Simulation summary

HISS predicts that a neutral sulfur antisite on the selenium site (SSe) (site 1 of 5) in trigonal ordered TaMoS₁.₅Se₂.₅ (P3m1, No. 156) (simulation box of 48 atoms) has an electronic DOS in a window of about ±0.4 eV centered on the Fermi energy of 0.302 states/eV per atom.